Computed values

Q: What does RPBE give for carbon at the coincidence-lattice interface between Ru(0001) and the O-terminated (0001) face of α-quartz SiO2 (one solute atom per 0.82 nm², matched at 13:4 surface cells, rotated by 13.9°, SiO2 strained by -0.9% and -0.9%) (remark: not checked against measurements; an idealized interface, with no sites tried inside the SiO2)?
A: The min E_seg vs. interstitial solute in bulk Ru (E_seg < 0: segregation favored) is -1.28 eV.

Task: estimate the r2SCAN+rVV10 result for a shorted PbZr0.5Ti0.5O3-based FeCAP (P4mm phase, (001) orientation) with Au(001) electrodes (16 cation planes thick, ending in (Zr,Ti)O2 below and PbO above, ordered alloy, fcc Au strained to fit the film, abrupt single-domain model, polarized toward the top interface, planes counted from the interface that the polarization points away from) (remark: not checked against measurements).
Answer: mean QTAIM charge of the cations in cation plane 1 2.41 e, mean QTAIM charge of the cations in cation plane 2 1.41 e, mean QTAIM charge of the cations in cation plane 3 2.47 e, mean QTAIM charge of the cations in cation plane 4 1.40 e, mean QTAIM charge of the cations in cation plane 5 2.47 e and mean QTAIM charge of the cations in cation plane 6 1.40 e

Q: What does harmonic transition-state theory on RPBE//rev-vdW-DF2 give for the reaction Mo(N(CH3)2)4(NH3)* → Mo(N(CH3)2)4* + NH3* on Mo/N-terminated β-Mo2N(001) (remark: the barrier may be far too high, as the path may not begin at the reactant's lowest pose; no saddle, as the path falls straight to the products; further bonds break past the saddle)?
A: The log10 k_fwd (s⁻¹) at 200 °C is 8.6, the log10 k_fwd (s⁻¹) at 300 °C is 9.4 and the log10 k_fwd (s⁻¹) at 400 °C is 10.0.

Q: What does r2SCAN with HSE06 band edges give for interstitial As in MgZn7Se8 [F-43m] (an ordered alloy) (remark: a lower state may be missing)?
A: The zero-phonon line (ZPL) for hole capture at q = 0 is 1.42 eV and the relaxation energy for hole capture in charge state 0 is 0.83 eV.

Q: What does GGA-PBEsol give for the band of the O-H stretch of OH bonded to Ga (one mode per cell) at the reacting site before the step O-H* + HfCl4 → O-HfCl3* + HCl on amorphous InGaZnO4 with a surface OH density of 6.9 nm⁻² (1.2 nm² cell) (remark: not checked against measurements; one small patch, and a learned potential made the glass)?
A: The surface-normal component of the infrared intensity per cell is 11 km/mol.

Q: What does LAK on r2SCAN geometries give for a Ga atom (bonded to 4 O; 2.76 Å from the defect) at interstitial H (charge -1; as H on metal; nearest metals Ga at 1.5 Å, Ga at 2.5 Å, Ga at 2.8 Å, Ga at 3.0 Å and Ga at 3.1 Å) in amorphous Ga-Zn-O with Ga:Zn = 2:1 (remark: such values missed their lab check; a learned potential made the glass; usually not the lowest form at this charge)?
A: The ⁷¹Ga quadrupole coupling C_Q (eQV_zz/h) is 17.6 MHz.

Task: estimate the r2SCAN meta-GGA result for an additional Ta atom in F-doped silica glass (SiOF) with 7% F (Fermi level at mid-gap) (remark: not checked against measurements; the glass is a bond-switching model; no lower charge was tried).
Answer: equilibrium charge state 0.00 e

Q: What does r2SCAN meta-GGA give for a pair of substitutional silicon (replacing copper) and interstitial oxygen atoms in CuAl2 [I4/mcm] (θ phase structure, 96-site supercell, 5.62 Å apart, sharing no host neighbours, O beside 4 Al) (remark: not checked against measurements; the lone Si has another site of nearly the same energy)?
A: The binding energy of the complex (positive if association is favoured) is -0.029 eV.

Q: What does r2SCAN meta-GGA give for Gd on In's site in bixbyite In2O3 [Ia-3] (C2-symmetric In site, neutral)?
A: The off-center displacement of Gd is 0.00 Å.

Task: estimate the r2SCAN+rVV10 result for the reaction Zr-O-H* + InMe3 → Zr-O-InMe2* + CH4 (next cycle's ligand exchange; following O-H* + ZrCl4 → O-ZrCl3* + HCl and then O-ZrCl3* + H2O → O-ZrCl2(OH)* + HCl and then O-ZrCl2(OH)* + H2O → O-ZrCl(OH)2* + HCl and then O-ZrCl(OH)2* + H2O → O-Zr(OH)3* + HCl; the grafted Zr is bonded to one O and one OH of the surface) on α-cristobalite SiO2(101) at a hydroxyl coverage of 4.9 nm⁻² (one OH per silanol Si) (1.63 nm² cell).
Answer: TS bond length of the new H-C bond 1.52 Å, TS bond length of the new In-O bond 3.16 Å, TS bond length of the scissile O-H bond 1.13 Å, TS bond length of the scissile In-C bond 2.38 Å and lower bound for the imaginary frequency ν‡ at the saddle point 595 1/cm

Q: What does RPBE give for an isolated Al adatom on Ag(111) under 1.5% biaxial compressive strain (remark: not checked against measurements)?
A: The lowest hopping diffusion barrier is 0.048 eV.

Task: estimate the rev-vdW-DF2 result for the band of the bend of GeH bonded to two Ge (the higher in wavenumber of 2 such; one mode per cell) at the reacting site after the step H* + H* → H2(g) (with both atoms from the first of two neighbouring top atoms that aren't dimerised (GeH-H and GeH-H); each site atom also has an outer H) on H-covered Ge(001)-2×1 (2.6 nm² cell) (remark: not checked against measurements; the product may have lower forms).
Answer: surface-normal component of the infrared intensity per cell 0.0 km/mol